Computed values

compound & space group & theory & DOS near EF (about ±0.2 eV) [states/eV per atom] & Voigt–Reuss–Hill shear modulus [GPa] & Young's modulus (Voigt–Reuss–Hill average) [GPa] & C11 [GPa] & C12 [GPa] & C13 [GPa] \\
\hline
CaScNi2As2 & P-3m1 & GGA-PBEsol & 0.764 & 42.73 & 111.7 & 201.5 & 100.3 & 68.72 \\